TiSbS4 (P2/m) by r²SCAN+rVV10 => real part of the dielectric function at 633 nm 5.3, imaginary relative permittivity (2nk) at 633 nm 5.9